Crystal  Case  Theory  Remark  Quadrupole coupling C_Q of ²H [MHz]  Field-gradient asymmetry η
amorphous InGaZnO4 of low density (4.75 g/cm³)  H atom (of a hydroxyl; nearest O at 0.980 and 2.08 Å; its O has In at 2.22 Å (which has 5 O), In at 2.27 Å (5 O), In at 2.33 Å (5 O)) at an O vacancy holding two H (charge +2; as one H on metal and a hydroxyl; the missing O was bonded to 2 In, 1 Ga and 1 Zn; nearest metals Ga at 1.9 Å, In at 2.2 Å, In at 2.6 Å, Zn at 2.6 Å and Zn at 3.5 Å)  LAK on r2SCAN geometries  such values missed their lab check, which had only other elements; a learned potential made the glass  0.256  0.07